At the HSE06 + SOC level, the In0.125Ga0.875As0.6875P0.3125–In0.5Al0.25Ga0.25P heterointerface, strained to GaAs (001) shows an Ev(In0.125Ga0.875As0.6875P0.3125) - Ev(In0.5Al0.25Ga0.25P) of 0.489 eV and a theoretical band gap Eg of In0.125Ga0.875As0.6875P0.3125 of 1.44 eV.